{"compound": "aqueous-phase scission of the germanium–tin bond in Ge(OH)3-SnH3 (a molecular model for GeSn) by the F⁻ ion", "system": "3 extra explicit H2O, [etchant] = 1 M, associative pathway", "method": "ωB97M-V/C-PCM//B3LYP-D4", "remark": "this method missed its lab check; the change with temperature is unreliable", "log₁₀(k_TST/s⁻¹) per bond (80 °C, [etchant] = 1 M)": -0.6}
{"compound": "the reaction N2H4* → 2 NH2* on Ru(0001) precovered with 1.3 (Cp) per nm²", "system": "1.59 nm² cell", "method": "rev-vdW-DF2", "remark": "not checked against measurements", "reaction energy for separately adsorbed reactants and products [eV]": -1.85}
{"compound": "alpha-Al2O3", "space_group": "R-3c", "system": "W in an interstitial position", "method": "r²SCAN with HSE06 band edges", "remark": "a lower state may be missing; spin-orbit coupling matters here, and is left out; less sure for a partly filled d or f shell; the host's gap may be too narrow", "(+1/+2) charge transition level above the VBM [eV]": 5.53, "(+1/+2) charge transition level below the CBM [eV]": 2.58, "(0/+1) charge transition level above the VBM [eV]": 6.31, "(0/+1) charge transition level below the CBM [eV]": 1.80, "(-2/0) charge transition level above the VBM [eV]": 7.22, "(-2/0) charge transition level below the CBM [eV]": 0.89}
{"compound": "glassy AlF3", "system": "reaction Al* + F* + Sn(acac)2(g) → Al(acac)* + SnF(acac)(g) at a top Al atom (originally bonded to 5 F), lateral cell area of 1.39 nm²", "method": "RPBE//r²SCAN+rVV10", "remark": "not checked against measurements; one site of one small amorphous model", "reaction energy of the ligand's uptake [eV]": -0.49}
{"compound": "Si(100)-(2×1) with every dimer capped by one OH and one H, the OH groups aligned on one side of the row", "system": "O atom (in a molecule with no bond to the surface; bonded to C; accepting an H bond from O) of intact adsorbed HCOOH, at a coverage of 0.85/nm²", "method": "r²SCAN ΔSCF on r²SCAN+rVV10 geometries", "remark": "not checked against measurements; at best metastable, as a reacted form is lower; less sure, as electrons probably drifted into a level that the hole pulls down", "chemical shift ΔE_b of the oxygen 1s binding energy relative to oxygen bonded to carbon in HCOOH vapour [eV]": -1.95, "final-state term of ΔBE(O 1s) vs. gas-phase HCOOH (reference O bonded to C) [eV]": -1.99}
{"compound": "H segregated to the Σ3 (111)[1-10] symmetric tilt GB in body-centred cubic Mo", "system": "interstitial, 2.91 solute atoms/nm²", "method": "DFT-r2SCAN", "d_min(H-Mo) [Å]": 2.02, "q_Bader(H solute) [e]": -0.45, "expansion normal to the boundary relative to the clean boundary [Å]": 0.06}
{"compound": "gas-phase reaction PbMe2 → PbMe + Me", "method": "r²SCAN-D4//PBE0-D3(BJ)", "remark": "spin-orbit coupling is treated only roughly", "bond dissociation energy at 298 K (as an enthalpy) [kJ mol⁻¹]": 162.2}
{"compound": "a 6-layer stack of MoS2 in AbA BcB AbA BcB AbA BcB stacking", "system": "sites lettered from the bottom, anions in capitals", "method": "optB86b-vdW", "remark": "not checked against measurements", "site-averaged electrostatic potential difference φ_2 − φ_1 (layers indexed bottom to top) [mV]": -48.6, "site-averaged electrostatic potential difference φ_3 − φ_2 (layers indexed bottom to top) [mV]": 56.8, "site-averaged electrostatic potential difference φ_4 − φ_3 (layers indexed bottom to top) [mV]": -56.7, "site-averaged electrostatic potential difference φ_5 − φ_4 (layers indexed bottom to top) [mV]": 56.5, "site-averaged electrostatic potential difference φ_6 − φ_5 (layers indexed bottom to top) [mV]": -65.4}
{"compound": "ZnO (zinc oxide)", "system": "Ir at the Zn position", "method": "DFT-r2SCAN", "net atomic charge of Ir from Bader analysis, defect charge state +3 [e]": 1.88, "net atomic charge of Ir from Bader analysis, defect charge state +2 [e]": 1.61, "net atomic charge of Ir from Bader analysis, defect charge state +1 [e]": 1.23, "net atomic charge of Ir from Bader analysis, defect charge state 0 [e]": 0.88}
{"compound": "Si4O5N2 glass", "system": "reaction Si-O + HF → Si-F + H-O of one molecule with one Si-O bond, attack at the Si of one SiO4 unit, 1.59 Å bond taken as typical, leaving O shared by 2 Si with a bridging angle of 128°", "method": "transition-state theory on r²SCAN+rVV10", "remark": "not checked against measurements; a learned potential made the glass; the attacked bond doesn't fully break; a higher saddle may lie on the way; no tunnelling or back reaction", "log₁₀ A (pre-exponential factor A in s⁻¹, with zero-point correction, 900 °C)": 12.1}
{"compound": "a-SiO2 (4.1 OH/nm²)", "system": "C atom (in a molecule with no bond to the surface; bonded to 2 H, N and C; one of 2 alike) of intact adsorbed SiMe3(NEt2), at a coverage of 0.69/nm²", "method": "PBEsol ΔSCF on r²SCAN+rVV10 geometries", "remark": "its lab check passed, but had no case like this; one small patch, and a learned potential made the glass; the surface is metastable, as it has a lower form; at best metastable, as a reacted form is lower", "BE(C 1s) relative to E_vac of the surface prior to adsorption (single-line experimental calibration) [eV]": 291.46}
{"compound": "low-density a-InGaZnO4 model with ρ = 4.75 g·cm⁻³", "system": "In atom (bonded to 5 O; 3.93 Å from the defect) at an O vacancy holding two H (charge 0; as two H on metals; the missing O was bonded to 2 In, 1 Ga and 1 Zn; nearest metals Zn at 2.0 Å, Ga at 2.4 Å, In at 2.5 Å, In at 2.5 Å and Ga at 3.3 Å)", "method": "LAK on r²SCAN geometries", "remark": "such values missed their lab check, which had only other elements; a learned potential made the glass; the sign means little, as η is near 1", "¹¹⁵In quadrupole coupling C_Q (eQV_zz/h) [MHz]": 252}